{"compound": "third intermediate of the wet etch of SnO2 by aqueous HF2⁻, for cleavage of the Sn-O bond of the cluster Sn(OH)3-OSn(OH)3", "system": "6 further explicit waters, etchant at 1 mol/L, a path on which the metal first binds the new group; at this point: with the bond whole and a new group other than water on the metal", "method": "ωB97M-V/SMD//B3LYP-D4", "Wiberg bond index of the Sn–O bond to the leaving group": 0.25, "central Sn atomic charge (IAO) [e]": 2.00, "charge of the departing O atom in the intrinsic atomic orbital basis [e]": -0.70}